Within PET-MAD-S 1.6+D3(BJ) (machine-learned potential), Y6GaAlN8 (C2/m) is found to have a min. optical phonon freq. at Γ (imag. as negative) of 11.49 cm⁻¹. α-Ta2C (P-3m1) (-1.2% biaxial strain in the (0001) plane) was studied in PET-MAD-S 1.6 (machine-learned potential), where its min. optical phonon freq. at Γ (imag. as negative) equals 112.7 cm⁻¹. Within MACE-MPA-0 (machine-learned potential), AuIn (P4/mmm) is found to have a min. optical phonon freq. at Γ (imag. as negative) of 49.84 cm⁻¹. Li₂IrCd (F-43m) (cell parameters taken from Li₂IrGa) was studied in PET-OMAD-S (machine-learned potential), where its min. optical phonon freq. at Γ (imag. as negative) equals 202.9 cm⁻¹. Within GGA-PBEsol, Ga₂PAs (Pmn2₁) (-2% biaxial strain parallel to (001)) is found to have a min. optical phonon freq. at Γ (imag. as negative) of 68.16 cm⁻¹. Hf₈C₃N₃ (Cm) (ordered, space group Cm, 67% unlike pairs) was studied in SevenNet-0 (machine-learned potential), where its min. optical phonon freq. at Γ (imag. as negative) equals 72.58 cm⁻¹. Within PET-OMat-S (machine-learned potential), 4H-SiC (P63mc) is found to have a min. optical phonon freq. at Γ (imag. as negative) of 190.6 cm⁻¹. CaH2O2 (P-3m1) (+4.5% biaxial strain in the (0001) plane) was studied in PBE+D3(BJ), where its min. optical phonon freq. at Γ (imag. as negative) equals 227.9 cm⁻¹, its mean high-frequency relative permittivity equals 2.697, its orientationally averaged refractive index in the long-wavelength limit equals 1.642 and its extraordinary minus ordinary refractive index equals -0.092. In the lab, unstrained CaH2O2 (P-3m1) shows a refractive index of 1.574 (at 589 nm). In the lab, unstrained CaH2O2 (portlandite, P-3m1) shows a size of the birefringence of 0.029 (optically negative). Within r2SCAN meta-GGA, Li2CoCl4 (Cmmm) is found to have a min. optical phonon freq. at Γ (imag. as negative) of -299.1 cm⁻¹. Within GGA-PBEsol, Al₃As₂P (Cmc2₁) is found to have a min. optical phonon freq. at Γ (imag. as negative) of 74.08 cm⁻¹. Within MACE-MPA-0 (machine-learned potential), SiGe (R-3m) (-0.5% biaxial strain parallel to (11-20)) is found to have a min. optical phonon freq. at Γ (imag. as negative) of 83.70 cm⁻¹. Within SevenNet-0 (machine-learned potential), GeSc2S2Te2 (I-4m2) is found to have a min. optical phonon freq. at Γ (imag. as negative) of -166.2 cm⁻¹. Mg₂GeSiN₄ (I-4) (under 5 GPa) was studied in GGA-PBEsol, where its min. optical phonon freq. at Γ (imag. as negative) equals 269.8 cm⁻¹, its mean high-frequency relative permittivity equals 4.707, its orientationally averaged refractive index in the long-wavelength limit equals 2.170 and its extraordinary minus ordinary refractive index equals 0.085. Within PET-OMat-S (machine-learned potential), RuCoAl2 (P4/mmm) is found to have a min. optical phonon freq. at Γ (imag. as negative) of 174.8 cm⁻¹. B₃NAsSb (P3m1) was studied in PET-OMat-S (machine-learned potential), where its min. optical phonon freq. at Γ (imag. as negative) equals -168.2 cm⁻¹. Within GFN1-xTB (tight binding), a 2D sheet of WSSe (+1.5% in-plane biaxial strain) is found to have a min. optical phonon freq. at Γ (imag. as negative) of 209.1 cm⁻¹. Within rigid-ion Morse (force field), Sr₂TiSnO₆ (P4/mmm) is found to have a min. optical phonon freq. at Γ (imag. as negative) of 27.05 cm⁻¹. Within GGA-PBEsol, a sheet of CuTe is found to have a min. optical phonon freq. at Γ (imag. as negative) of 68.58 cm⁻¹. Within PET-OMAD-S (machine-learned potential), Sc₄Se₃Te₃ (C2) is found to have a min. optical phonon freq. at Γ (imag. as negative) of 70.15 cm⁻¹. TiO₂ (P4₂/nmc) was studied in PET-MAD-S 1.6+D3(BJ) (machine-learned potential), where its min. optical phonon freq. at Γ (imag. as negative) equals -63.77 cm⁻¹. GeSi₃O₈ (C2/m) (+1% biaxial strain parallel to (100)) was studied in GGA-PBEsol, where its min. optical phonon freq. at Γ (imag. as negative) equals 209.0 cm⁻¹, its mean high-frequency relative permittivity equals 3.705 and its orientationally averaged refractive index in the long-wavelength limit equals 1.925. Within r2SCAN meta-GGA, ScInN2 (R-3m) is found to have a min. optical phonon freq. at Γ (imag. as negative) of 137.6 cm⁻¹, a mean high-frequency relative permittivity of 8.130, an orientationally averaged refractive index in the long-wavelength limit of 2.851 and an extraordinary minus ordinary refractive index of -0.073. Within r2SCAN meta-GGA, defect chalcopyrite CdIn₂Te₄ is found to have a min. optical phonon freq. at Γ (imag. as negative) of 46.74 cm⁻¹, a mean high-frequency relative permittivity of 8.202 and an orientationally averaged refractive index in the long-wavelength limit of 2.864. Within GGA-PBEsol, ZnAl₂ (P-3m1) (-3% biaxial strain parallel to (0001)) (remark: doubtful: the k-mesh, or the interpolation on it, may be too coarse) is found to have a min. optical phonon freq. at Γ (imag. as negative) of 94.76 cm⁻¹.